Computed values

r2SCAN+rVV10 with HSE06 band edges gives a cubic YSb(100)/hexagonal AlN(10-10) stack (remark: this method failed a lab check: a barrier's change between two metals on one substrate) a barrier height Φ_Bn of 2.90 eV and a barrier height Φ_Bp of 2.74 eV.
r2SCAN with HSE06 band edges gives WSi2 on Si(110), with segregated Ga (remark: this method failed its lab check) a barrier height Φ_Bn of 0.59 eV and a barrier height Φ_Bp of 0.53 eV.